Calculations on the reaction Ir(MeCp)(chd) → Ir(MeCp)* + chd (Ir(MeCp)(chd) = (1,3-cyclohexadiene)(methylcyclopentadienyl)iridium) on a-SiO2 (4.1 OH/nm²) (supercell area of 1.45 nm²) with r²SCAN+rVV10 (remark: one patch of a glass that a learned potential made; the slab has a lower form) yield a Bader charge of the reacting O atom at the transition state of -1.68 e and a Bader charge of the reacting Ir atom at the transition state of 0.47 e.
Calculations on the reaction O-H* + HfCl4 → O-HfCl3* + HCl at a full inhibitor layer of 1,2-ethanedithiol (bound by ethanedithiol + OH* → C2H5S2* + H2O; 3.3 per nm²) on a-HfO2 (6.7 OH/nm²) (supercell area of 1.19 nm²) with r²SCAN+rVV10 (remark: an unconfirmed saddle; one patch of a glass that a learned potential made) yield a reacting H-Cl distance at the transition state of 1.49 Å, a reacting Hf-O distance at the transition state of 2.20 Å, a reacting O-H distance at the transition state of 1.32 Å and a reacting Hf-Cl distance at the transition state of 3.70 Å.